{"compound": "a-SiO2 in the dried state (surface concentration of free OH: 1.4/nm²) with Si sites that are strained and exposed", "system": "HfCl4 adsorbed, cell footprint 1.45 nm², gas pressure set to 10 Pa", "method": "transition-state theory on rev-vdW-DF2//r²SCAN+rVV10", "remark": "not checked against measurements; one patch of a glass that a learned potential made; the slab has a lower form", "log10 of the equilibrium fractional coverage of the molecular (non-dissociated) precursor state at 250 °C, ignoring its reactions": -4.5}